Compound & System & Theory & Remark & Result \\
\hline
dissociation of adsorbed Al(CH3)ClF into adsorbed Al(CH3)F and Cl on the Al/Ru-terminated RuAl(110) surface & - & RPBE//rev-vdW-DF2 & - & energy barrier for the surface reaction from the adsorbed initial state 0.14 eV; apparent activation energy relative to the gas-phase reactant -0.86 eV \\
beryllium-doped AlSb (F-43m) with a dopant concentration of 5.4×10²⁰ atoms/cm³ (3.12% of the aluminum replaced) & periodic doping, neutral charge state, lattice vectors held at pristine r2SCAN+rVV10 values, SOC off & LAK on r2SCAN geometries & not checked against measurements & position of the L conduction-band minimum relative to E_c before doping 0.216 eV; change from undoped to doped in the band-edge-referenced energy of the L conduction valley -0.006 eV; E_c(Γ) − E_CBM in the undoped host 0.706 eV; doping shift ΔE_Γ − ΔE_c of the CB valley at Γ relative to the band edge -0.014 eV \\